[HSE06 on r2SCAN geometries] low-density a-InGaZnO4 (ρ = 5.53 g/cm³), Zn atom (bonded to 4 O at 1.94 to 2.07 Å), defect-free, quenched sample 6 (remark: such values missed their lab check; a learned potential made the glass): ⁶⁷Zn quadrupole coupling constant (C_Q) = -22.9 MHz